DFT results

Compound, Space group, Case, Method, Remark, Result
tetragonal KCu4Bi3, P4/mmm, -, DFT-HSE06, -, electronic DOS in a window of about ±0.2 eV centered on the Fermi energy 0.180 states/eV per atom
rhombohedral Hf3VO8, R-3m, -, AM05, -, calculated E_gap 0.0 eV
orthorhombic SrPd2AsP3, Imm2, (010) plane strained biaxially by +0.8%, DFT-PBEsol, -, average volume per atom 20 Å3/atom
rhombohedral Ca2LaBiO6, R-3, -, MACE-MPA-0+D3(BJ) (machine-learned potential), -, average volume per atom 15 Å3/atom
monoclinic La4PTe2S, P2/m, -, DFT-HSE06, -, electronic DOS in a window of about ±0.2 eV centered on the Fermi energy 0.346 states/eV per atom; isotropic shear modulus μ (Hill approximation) 38.93 GPa; Young's modulus E in the Hill approximation 98.03 GPa; Poisson's ratio (Hill) 0.259; polycrystalline longitudinal sound velocity 4.439 km/s; transverse sound velocity vt of the polycrystalline aggregate 2.532 km/s
In6PAs5, C222, -, PET-MAD-S 1.6 (machine-learned potential), -, isotropic shear modulus μ (Hill approximation) 24.65 GPa; Young's modulus E in the Hill approximation 64.59 GPa; Poisson's ratio (Hill) 0.310; HV (empirical estimate) 3.722 GPa; polycrystalline longitudinal sound velocity 4.067 km/s; transverse sound velocity vt of the polycrystalline aggregate 2.132 km/s
trigonal TlNiAlF6, P312, (0001) plane strained biaxially by +1.2%, RS-DDH, "doubtful: the k-points may have missed a band edge, or a crossing of bands", calculated E_gap 8.2 eV
hexagonal Hf4AlC2Se, P-6m2, "biaxially strained by +1.5% in the (0001) plane, cell otherwise fixed", optB88-vdW, -, calculated E_gap 0.0 eV
tetragonal W5Rh, P4/mmm, -, DFT-PBEsol, without LO-TO splitting, highest Γ-point phonon frequency 202 cm⁻¹
ZrPd3Ge2Si2, Pm, -, SG4, -, electronic DOS in a window of about ±0.2 eV centered on the Fermi energy 0.362 states/eV per atom
trigonal Pb5CdSe3Te3, P3m1, -, DFT-HSE06, -, calculated direct band gap 1.108 eV
monoclinic HgZn4SeTe4, Cm, pressure: 6 GPa, DFT-PBEsol, -, average volume per atom 25 Å3/atom